Calculated properties

K4(O2)F2 (C2/m, No. 12); r2SCAN+rVV10; density: 2.59 g/cm³; energy above competing phases: 36 meV/atom; cohesive energy: 3.46 eV/atom
ordered BeTe0.25S0.75 (I-42m, No. 121); r2SCAN+rVV10; formation energy: -0.97 eV per atom